First-principles data

Task: estimate the r2SCAN on r2SCAN+rVV10 geometries result for a free-standing (001) slab of monoclinic (P21/c) HfO2 with 6 cation layers ((2×1) slab cell, clean, 1 Al-for-Hf and 1 F-for-O substitutions per 53 Å² surface unit cell, dopants in the subsurface cation layer (second from the surface)) (remark: not checked against measurements).
Answer: solution energy per Al, taking up corundum and HF and giving off monoclinic HfO2 and H2O -0.106 eV per Al and change in vacuum-level discontinuity on dopant incorporation (surface near the dopants minus remote surface) 0.02 eV

Task: estimate the LDA on r2SCAN+rVV10 geometries result for a substrate-free TiO2 film (tetragonal rutile, P42/mnm) with (110) orientation and 6 layers of cations (2×1 supercell, non-passivated, 2 Al_Ti and 1 V_O in each 38 Å² cell, dopants placed in the interior (middle) layers) (remark: not checked against measurements).
Answer: solution energy (taking up corundum and giving off rutile TiO2) 0.951 eV per Al and magnitude of the dopant-induced change in the vacuum potential step across the slab 0.34 eV